DFT results

We ran DFT (r2SCAN) on a (1 1 1)-oriented surface of LiMn$_{6}$O$_{12}$ (P2/m) and found that its surface energy σ is 0.97 J m-2.
We ran DFT-PBEsol on a (0 1 0)-oriented surface of K$_{2}$CoP (Amm2) and found that its surface energy σ is 0.23 J m-2.
We ran DFT (r2SCAN) on a (20$\bar{2}$3)-oriented surface of Ti$_{2}$AlN (P6$_{3}$/mmc) and found that its surface energy σ is 2.20 J m-2.
We ran DFT (r2SCAN) on the (11-20) surface of LiSi2N3 (P61) and found that its surface energy σ is 2.36 J m-2.
We ran DFT (r2SCAN) on the (11-20) surface of NbN (P-62m) and found that its surface energy σ is 2.82 J m-2.
We ran DFT (r2SCAN) on a (4 0 $\bar{1}$)-oriented surface of CaFe$_{2}$Ge$_{2}$ (C2/m) and found that its surface energy σ is 1.04 J m-2.
We ran DFT-PBEsol on a (1 1 0)-oriented surface of SrFeAlTiN$_{2}$ (P2$_{1}$/m) and found that its surface energy σ is 1.44 J m-2.
When the (211) surface of MoMnFe (P4122) is calculated with DFT (r2SCAN), the surface energy σ is 2.39 J m-2.
When a (1 0 $\bar{1}$)-oriented surface of SrFe$_{2}$O$_{4}$ (P2$_{1}$) is calculated with r2SCAN+U (remark: may be polar), the surface energy σ is 1.21 J m-2.
We ran DFT (r2SCAN) on a (0001)-oriented surface of NbSi$_{2}$N$_{4}$ (P6$_{3}$/mmc) and found that its surface energy σ is 0.06 J m-2.
When a (0 0 1)-oriented surface of Rb$_{3}$LaF$_{6}$ (P2$_{1}$/c) is calculated with DFT (r2SCAN), the surface energy σ is 0.28 J m-2.
We ran DFT (r2SCAN) on a (2 0 1)-oriented surface of Co$_{3}$NiPt$_{4}$ (P4/mmm) and found that its surface energy σ is 1.78 J m-2.
We ran DFT (r2SCAN) on a (20$\bar{2}$3)-oriented surface of Ti$_{3}$W$_{2}$B$_{4}$C$_{3}$ (P$\bar{6}$m2) and found that its surface energy σ is 2.86 J m-2.
When the (211) surface of c-Zr3N4 (I-43d) is calculated with DFT (r2SCAN) (remark: may be polar), the surface energy σ is 2.08 J m-2.
When a (0 0 1)-oriented surface of BaMn$_{2}$N$_{2}$ (I4/mmm) is calculated with DFT (r2SCAN), the surface energy σ is 0.77 J m-2.
We ran DFT (r2SCAN) on a (2 1 0)-oriented surface of FeCo$_{2}$B (Pnma) and found that its surface energy σ is 2.74 J m-2.
When a (0 1 0)-oriented surface of MnFe (Pmmn) is calculated with DFT (r2SCAN), the surface energy σ is 2.17 J m-2.
We ran r2SCAN+rVV10 on a (1 3 $\bar{1}$)-oriented surface of ordered AgTe$_{0.5}$S$_{1.5}$ (Cc) (remark: perhaps lowered by a distortion) and found that its surface energy σ is 0.47 J m-2.
We ran DFT (r2SCAN) on a (2 1 0)-oriented surface of VNiSi (Pnma) and found that its surface energy σ is 2.23 J m-2.
When the (10-11) surface of AlCr7O12 (P3) is calculated with r2SCAN+U, the surface energy σ is 2.05 J m-2.
We ran DFT (r2SCAN) on a (1 1 1)-oriented surface of alumotantite (aluminum tantalate) and found that its surface energy σ is 1.48 J m-2.
When a (1 1 1)-oriented surface of germanium diiodide (Fd$\bar{3}$m) is calculated with DFT (r2SCAN), the surface energy σ is 0.07 J m-2.
We ran r2SCAN+rVV10 on the (100) surface of TlInSe2 (I4/mcm) and found that its surface energy σ is 0.34 J m-2.
We ran r2SCAN+rVV10 on a (1 0 0)-oriented surface of CsEuYF$_{7}$ (Cm) (remark: may be polar) and found that its surface energy σ is 0.56 J m-2.